Within r2SCAN+SOC, orthorhombic GaPtYSr (Amm2) is found to have a density of states within about 0.2 eV of the Fermi level of 0.670 states/eV per atom and a mean Fermi velocity of 3.298 10⁵ m/s.